Simulation summary

Compound; Space group; Case; Method; Remark; Result
IrBa2O4(001) slab; I4/mmm, #139; slab thickness = 13.2 Å; TM; doubtful: it includes the strain energy of another functional's geometry; surface energy 0.54 J/m²
CaPd3Si2; Imm2; Ge substituting for Si (site 2 of 2), 1 in 12; DFT-HSE06; -; density of states within about 0.4 eV of the Fermi level 0.290 states/eV per atom